DFT results

Crystal; Space group; Functional; E_form [eV/atom]
S6V3W; P6322; r2SCAN+rVV10; -1.10